| Formula | Space group | System | measured | Method | Remark | Result |
|---|---|---|---|---|---|---|
| FeRhPdNi | Pmmm | - | - | DFT-PBE | - | volume 13.3 A^3/atom |
| CsCl-type SiRu | - | - | - | rSCAN | - | volume 12.5 A^3/atom |
| ordered Zn0.5Hg0.5S | P3m1 | - | - | MACE-MPA-0 (machine-learned potential) | - | K0 57 GPa |
| ordered Ge0.5Si0.5O2 | Cmmm | - | - | DFT-PBEsol | without LO-TO splitting | highest optical phonon frequency at Γ 871 cm-1 |
| permingeatite (Cu3SbSe4) | - | applied [110]–[001] shear of +3% | - | DFT-PBE | - | density of states within about 0.2 eV of the Fermi energy 0.376 states/eV per atom; strain energy Es 1.881 meV/atom; tangential stress 0.837 GPa |
| NbW4MoC6 | P-6m2 | - | - | PET-MAD-S 1.6 (machine-learned potential) | - | K0 310 GPa |
| zinc-blende CdTe | F-43m | -1.2% uniaxial strain along [110] | unstrained CdTe (zincblende, F-43m): hole mass = 0.66 m_e | revPBE | - | orientationally averaged effective hole mass (harmonic average) 0.171 m₀ |
| layered hexagonal ScN | - | - | ScN (cubic, Fm-3m): density = 4.21 g/cm³ (theoretical (fully dense) density) | DFT-PBEsol | - | theoretical density 3.727 g/cm3; mean NN distance 2.131 Å; unit-cell parameter a 3.691 Å; unit-cell edge length c 4.454 Å; average Sc-site bond length (4 nearest neighbors) 2.155 Å |
| Ga6PAs5 | P3m1 | - | - | GFN1-xTB (tight binding) | without LO-TO splitting | highest optical phonon frequency at Γ 316 cm-1 |
| HfZrN2 | P-6m2 | - | - | DFT-r2SCAN | doubtful: it includes the strain energy of another functional's geometry | formation energy -1.95 eV per atom |
| ordered Mg0.5Zn0.5WO4 | P2 | pressure: 4 GPa | - | MACE-MPA-0 (machine-learned potential) | - | volume 11.2 A^3/atom |
| Ti | Im-3m | - | - | revTPSS | doubtful: the cell is unstable against strain in DFT | stiffness matrix element C11 104.6 GPa; stiffness matrix element C12 126.3 GPa; stiffness matrix element C44 46.19 GPa |